DFT results

At the r2SCAN+rVV10 level, alpha-BaO8P2Zr shows a formation energy of -3.1 eV per atom.
According to r2SCAN+U, AlVO3 [R-3] has a formation energy of -2.9 eV per atom.
At the r2SCAN+U level, rock-salt MnO [Fm-3m] shows a formation energy of -2.0 eV per atom. In experiments on it, the formation enthalpy is -92 kcal/mol (manganosite, 298 K).
According to DFT (r2SCAN), MgS3Sc2 [P-3m1, trigonal] has a formation energy of -2.0 eV per atom.
According to optB86b-vdW, MgSb2Zn2 [P-3m1, trigonal] has a formation energy of -0.1 eV per atom.
At the DFT (r2SCAN) level, HgLu2O4 [P-3m1, trigonal] shows a formation energy of -2.9 eV per atom.
According to r2SCAN+rVV10, GaO3Si [C2/c, monoclinic] has a formation energy of -2.4 eV per atom.
At the r2SCAN+rVV10 level, Li2MgGeTe4 [I-4] shows a formation energy of -0.7 eV per atom.